DFT results

* Al3NP2 [P63mc], at 2.5 GPa: r2SCAN+D4 calculated band gap 0.63 eV